Computed values

crystal & space group & system & method & result \\
\hline
K4SSe & R-3m & - & PBEsol & atomic volume 34 A^3/atom \\
orthorhombic AgInZr2 & Cmmm & - & r²SCAN+rVV10 & density of states N(E) averaged over approximately EF ± 0.4 eV 0.744 states/eV per atom \\
cubic Cu5Sr & F-43m & on the lattice of SrAu5 & PBEsol & density of states N(E) averaged over approximately EF ± 0.2 eV 0.492 states/eV per atom \\
triclinic ordered Sr2Mg0.5Zn0.5AlIn2 & P1 & - & r²SCAN+D3(BJ) & atomic volume 27 A^3/atom \\
trigonal ordered TiS0.25Se1.75 & P3m1 & - & rVV10 & density 4.862 g cm⁻³; mean distance to the closest neighbouring atom 2.559 Å; lattice constant a 3.561 Å; cell parameter along the c axis 24.15 Å; average distance from the Ti site to its 6 nearest neighbors 2.566 Å \\
tetragonal MgTi2Zr & P4mm & - & PBEsol & C33 113.3 GPa; C44 55.75 GPa; direction-averaged Drude plasma frequency 2.898 eV; basal-plane Drude plasma energy ħω_p 2.910 eV; Drude ħω_p (c-axis component) 2.873 eV; direction-averaged ρλ 17.93 10⁻¹⁶ Ω m² \\
MgIn2SnS4 & I-42m & - & r2SCAN & formation energy -0.7 eV per atom \\
tetragonal N2PbSr & I-42d & - & LDA & formation energy -0.2 eV per atom \\
orthorhombic MnMo2Ta & Immm & - & HSE06 & softest optical mode frequency at q = 0 (negative if unstable) 154.2 cm^-1 \\
tetragonal Hf3O8Sn & I-42m & +2.4% biaxial strain in the (001) plane & mBEEF & atomic volume 12 A^3/atom \\
tetragonal CuIr & P4/nmm & on the lattice of AgCu & r2SCAN & product of resistivity and electron mean free path in the ab plane 10.67 10⁻¹⁶ Ω m²; ρλ figure of merit for c-axis transport 14.08 10⁻¹⁶ Ω m² \\
Ga4NP2As & Pmm2 & on the lattice of Ga4NP2Sb & HSE06 & computed bandgap energy 0.7 eV \\